Calculated properties

DFT-HSE06 run on SrZnZr2N4 in Cmcm, orthorhombic finished: calculated smallest direct band-gap energy Eg,dir = 1.60 eV, calculated Eg (with SOC) = 1.43 eV
r2SCAN+SOC run on MnCo5Ga2 in I4/mmm, tetragonal finished: spin magnetization μ₀M = 1.31 T
DFT-r2SCAN run on BaGa2Al4 in Cmmm, orthorhombic (remark: metallic, and in good metals electrons carry most of the heat) finished: ratio of bulk modulus to shear modulus = 1.38, longitudinal sound velocity = 4.83 km s⁻¹, S-wave velocity VS = 2.93 km s⁻¹, average sound velocity = 3.24 km s⁻¹, ΘD = 349 K, theoretical minimum κL = 0.78 W/(m K)
DFT-r2SCAN run on Y3PS6 in Cmc2_1, orthorhombic finished: mh* (∥ c) = 0.54 m0, a-axis hole effective mass = 2.4 m0, hole effective mass along b = 9.0 m0
DFT-r2SCAN run on Cu2AgGa in Pmmn, orthorhombic finished: CIELAB lightness L* = 86, redness (a*) = 7, CIELAB yellow-blue coordinate b* = 27, C* = 28
DFT-r2SCAN run on LaAcNi2Sb2 in P-3m1, trigonal finished: N(EF) with SOC = 0.33 per eV per atom
DFT-r2SCAN run on InGeNbO6 in P4_2nm, tetragonal finished: effective mass of electrons in the (001) plane = 1.4 m0, electron effective mass along c = 0.66 m0
DFT-r2SCAN run on V2RhIrGe2 in Pm finished: E_above_hull = 20 meV per atom, cohesive energy Ec = 5.47 eV per atom, D_calc = 9.34 g cm⁻³, ΔHf (incl. SOC) = -0.521 eV per atom
r2SCAN+rVV10 run on Sr8AuAs5 in I-4, tetragonal finished: elastic shear modulus = 24.5 GPa, Young modulus = 60.9 GPa, Poisson's ratio = 0.24, D_calc = 5.03 g cm⁻³, bulk modulus (K) = 39.4 GPa, universal elastic anisotropy (AU) = 0.43
DFT-r2SCAN run on Pd6Pt2Sn in C2/m finished: elastic shear modulus = 51.5 GPa, Young modulus = 142 GPa, Poisson's ratio = 0.38, D_calc = 13.7 g cm⁻³, bulk modulus (K) = 194 GPa, universal elastic anisotropy (AU) = 1.2
DFT-r2SCAN run on Heusler LiNi2Ge (remark: metallic, and in good metals electrons carry most of the heat) finished: electronic contribution to the thermal conductivity at room temperature (Wiedemann–Franz law) = 77 W/(m K), ratio of bulk modulus to shear modulus = 3.31, longitudinal sound velocity = 5.30 km s⁻¹, S-wave velocity VS = 2.46 km s⁻¹, average sound velocity = 2.77 km s⁻¹, ΘD = 370 K, theoretical minimum κL = 1.1 W/(m K)
DFT-r2SCAN run on SnTa3Se6 in P6_3/mcm, hexagonal finished: tin 5s occupation number per atom = 1.9, normalized first moment of the occupied Sn 5s projected density of states about EF = -6.28 eV, tin 5p occupation number per atom = 1.7, tantalum 5d occupation number per atom = 4.0, normalized first moment of the occupied Ta 5d projected density of states about EF = -2.79 eV, selenium 4p occupation number per atom = 4.4
r2SCAN+rVV10 run on CaAuBi in P6_3mc, hexagonal finished: enthalpy of formation = -0.76 eV per atom
DFT-r2SCAN run on NiIn2 in Fm-3m, cubic finished: electronic DOS at the Fermi energy = 0.43 per eV per atom
DFT-r2SCAN run on IrPd2Al2 in Cmmm, orthorhombic finished: product of resistivity and electron mean free path along the least favourable axis = 20.6 ×10⁻¹⁶ Ω m²
DFT-r2SCAN run on LuVO4 in Cmcm, orthorhombic finished: average electron effective mass = 1.40 m0
r2SCAN+rVV10 run on KTl2OsBr8 in P2/m, monoclinic, Mössbauer signal from 189Os nuclei finished: osmium isomer shift δIS (rel. to Ir-189 source) = 0.80 mm/s
r2SCAN+rVV10 run on Bi2CuZrS5 in Cmc2_1, orthorhombic finished: copper electric field gradient (Vzz) = 4.35 ×10²¹ V/m², Cu quadrupolar asymmetry parameter ηQ = 0.24, absolute value of the nuclear quadrupole coupling constant of copper = 23.1 MHz, highest Cu NQR frequency = 11.7 MHz, zirconium electric field gradient (Vzz) = 1.62 ×10²¹ V/m², Zr quadrupolar asymmetry parameter ηQ = 0.49
DFT-r2SCAN run on SrYCu2 in P4/mmm, tetragonal finished: imaginary part of the interband dielectric function at 3 eV = 9.4, imaginary part of the interband dielectric function at 5 eV = 5.5
DFT-r2SCAN run on Ce2Fe17H3 in R-3m, rhombohedral finished: cerium 5d occupation number per atom = 2.8, normalized first moment of the occupied Ce 5d projected density of states about EF = -2.53 eV, cerium 4f occupation number per atom = 1.1, normalized first moment of the occupied Ce 4f projected density of states about EF = -0.56 eV, iron 3d occupation number per atom = 6.7, normalized first moment of the occupied Fe 3d projected density of states about EF = -2.44 eV
DFT-r2SCAN run on Ta3Rh4In in Pmma finished: volume-normalised absorption cross-section of a small spherical particle in water over 400–700 nm = 12 μm²/μm³, volume-normalised absorption cross-section of a small spherical particle in water over 700–1350 nm = 4.2 μm²/μm³
DFT-HSE06 run on Tl3PrSm2Se6 in C2/m (remark: 4f levels left out) finished: calculated smallest direct band-gap energy Eg,dir = 2.31 eV, calculated Eg (with SOC) = 1.61 eV, calculated SOC-corrected minimum direct gap = 2.15 eV
DFT-HSE06 run on KAmO2(CO3) in P63/mmc finished: calculated smallest direct band-gap energy Eg,dir = 2.56 eV
DFT-r2SCAN run on BaYMn2S5 in P4/mmm, tetragonal finished: CIELAB lightness L* = 57, redness (a*) = 0.00, CIELAB yellow-blue coordinate b* = -9, C* = 9
DFT-HSE06 run on Li4Dy3HoTe8 in R-3m, rhombohedral (remark: 4f levels left out) finished: calculated Eg (with SOC) = 1.24 eV
DFT-r2SCAN run on V5Ru2 in C2/m, monoclinic finished: volume per atom = 13.2 Å3/atom
DFT-r2SCAN run on SiO2 in Imma, orthorhombic finished: a-axis hole effective mass = 1.2 m0, hole effective mass along b = 6.8 m0, mh* (∥ c) = 23 m0
r2SCAN+rVV10 run on RbCaCl3 in I4/mcm finished: mean net atomic charge of Rb from Bader analysis = 0.88 e, mean net atomic charge of Ca from Bader analysis = 1.59 e, mean net atomic charge of Cl from Bader analysis = -0.82 e
DFT-r2SCAN run on LaPtSi3 in I4mm, tetragonal finished: reflectance at a wavelength of 450 nm = 53 %, reflectance at a wavelength of 550 nm = 53 %, reflectance at a wavelength of 633 nm = 52 %, reflectance at a wavelength of 650 nm = 52 %
DFT-r2SCAN run on La2Pd4Sb3P in P-4m2, tetragonal finished: enthalpy of formation = -0.95 eV per atom
r2SCAN+U run on RbV2WO8 in C2/m, monoclinic finished: electronic DOS at the Fermi energy = 0.077 per eV per atom
DFT-r2SCAN run on W2MoSi6 in C222 finished: elastic shear modulus = 166 GPa, Young modulus = 403 GPa, Poisson's ratio = 0.21, D_calc = 8.75 g cm⁻³, bulk modulus (K) = 233 GPa, universal elastic anisotropy (AU) = 0.07